Compound & Symmetry & System & Functional & Linear thermal expansion coefficient at room temperature from molecular dynamics with a universal interatomic potential [10⁻⁶/K] \\
\hline
TaDyBa$_{2}$O$_{6}$ & I4/m, #87 & temperature: 800 & PET-OMat, by classical dynamics at 300 K & 9.5 \\
Sn$_{2}$BiTe$_{2}$ & I4/mmm, #139 & temperature: 800 & PET-MAD, by classical dynamics at 300 K & 21.6 \\